Calculated properties

Ni2TiSi2O8 (Pc) was studied in r2SCAN+U, where its calculated Eg^dir equals 2.79 eV. KNbO2 (P63/mmc) was studied in r2SCAN+rVV10, where its density equals 5.45 g/cm3, its energy above the lowest-energy combination of other phases equals -7 meV/atom and its crystal binding energy relative to isolated atoms equals 5.74 eV per atom. A neutral sulfur-site vacancy in CaMgMo6S8 (P-1) (sulfur chemical potential at its upper limit) was studied in r2SCAN+rVV10, where its energy of formation equals 3.76 eV. Within r2SCAN+rVV10, Li2AgSb (F-43m) is found to have an incompressibility of 53 GPa. LuTa3ReOs3(01-12) surface (R-3m) was studied in r2SCAN meta-GGA, where its work function equals 4.13 eV. Within r2SCAN+rVV10, ZnBe3Te4 (I-42m) is found to have a density of 5.25 g/cm3, an energy above the lowest-energy combination of other phases of 9 meV/atom and a crystal binding energy relative to isolated atoms of 3.38 eV per atom. Within r2SCAN meta-GGA, TmV31C31H (C2/m) (remark: 4f moments left out) is found to have a net magnetic moment μ of 0.00 Bohr magnetons per atom. Zr4O5N2 (Amm2) was studied in r2SCAN meta-GGA, where its E_form equals -3.03 eV per atom. InHf3Se6 (P-31m) was studied in r2SCAN+rVV10, where its net magnetic moment μ equals 0.00 Bohr magnetons per atom. Within r2SCAN meta-GGA, Cu2SnP (R-3m) is found to have a calculated bandgap of 0.00 eV. Ta2IrAl3 (R-3m) was studied in r2SCAN meta-GGA, where its shear modulus equals 120 GPa and its Young's modulus equals 300 GPa. SnGe3Se4 (Pm) was studied in r2SCAN+rVV10, where its average volume per atom equals 24.5 A^3/atom. Li2ZnGeC6 (P-6m2) was studied in r2SCAN meta-GGA, where its net magnetic moment μ equals 0.00 Bohr magnetons per atom. NaSi3As3 (P6_3/m) was studied in r2SCAN+rVV10, where its incompressibility equals 21 GPa. TiAl2Ge (I4/mmm) was studied in r2SCAN meta-GGA, where its density equals 4.67 g/cm3, its energy above the lowest-energy combination of other phases equals 25 meV/atom, its crystal binding energy relative to isolated atoms equals 4.32 eV per atom and its N(EF) equals 0.44 per eV per atom. ScCdSbTe (P4/mmm) was studied in r2SCAN+rVV10, where its average volume per atom equals 26.6 A^3/atom. The (10-1) surface of LiAc2AgO4 (P21) was studied in r2SCAN meta-GGA, where its surface energy equals 0.76 J/m². Within HSE06 hybrid DFT, PbSi2O5 (P2_1/c) is found to have an E_form of -2.48 eV per atom. NiCu2Al3 (P-3m1) was studied in r2SCAN meta-GGA, where its density equals 5.93 g/cm3, its energy above the lowest-energy combination of other phases equals 34 meV/atom, its crystal binding energy relative to isolated atoms equals 4.25 eV per atom and its N(EF) equals 0.18 per eV per atom. Li3SeF (Pm-3m) was studied in r2SCAN meta-GGA, where its net magnetic moment μ equals 0.00 Bohr magnetons per atom. Within r2SCAN meta-GGA, Ta3W2Sn2 (I4/mmm) is found to have an average volume per atom of 18.8 A^3/atom. Ho2Te5 (Cmcm) was studied in r2SCAN+rVV10, where its average volume per atom equals 29.1 A^3/atom. Within r2SCAN+rVV10, Rb2MgIn7 (P-4m2) is found to have an E_form of -0.21 eV per atom. Within r2SCAN meta-GGA, HfPt5Ge (P4/mmm) is found to have an E_form of -0.90 eV per atom.